First-principles data

DFT (r2SCAN) gives Sb substituting for Bi in Pt2Bi3Te in P-3 (1 in 18) a unit cell dimension a of 8.145 Å, a lattice constant c of 5.621 Å, a mean distance between the dopant and its 3 nearest neighbours of 2.692 Å and a relative change in volume per atom of -0.459 %.

r2SCAN+D3(BJ) gives MgSn3Zn2O6 in Cm a unit cell dimension a of 13.99 Å, a cell parameter along the b axis of 5.362 Å and a lattice constant c of 5.208 Å.